DFT results

formula; space group; system; functional; length of the most stretched B–P bond at 0% shear strain [Å]; length of the most stretched B–P bond at 1.4% shear strain [Å]; length of the most stretched B–P bond at 3.5% shear strain [Å]; length of the most stretched B–P bond at 7% shear strain [Å]; length of the most stretched B–P bond at 10.5% shear strain [Å]; length of the most stretched B–P bond at 14% shear strain [Å]
BP; F-43m; in shear on (111) along [1-10], other stresses relaxed; r2SCAN; 1.964; 1.964; 1.965; 1.970; 1.977; 1.988